Simulation summary

Calculations on interstitial H next to interstitial H in monoclinic ZrO2 [P21/c] (charge +1, spin 1/2, about C1 symmetry, nucleus: Zr with 7 O at 2.07 to 2.27 Å, 3.25 Å from the atom with the most spin) with HSE06 hybrid DFT (remark: hardly checked against measurements for such a metal; this charge is never the stable one; much of the isotropic part may be the PAW potential's error; the isotropic part is numerically unsure by about 3 MHz; the orbital term is left out, and may be large; the isotropic part lacks core polarization) yield an A(⁹¹Zr) principal value (smallest in magnitude) of 15.3 MHz, a zirconium-91 principal hyperfine coupling (intermediate in magnitude) of 30.2 MHz and a ⁹¹Zr principal hyperfine coupling constant of largest magnitude of 34.5 MHz.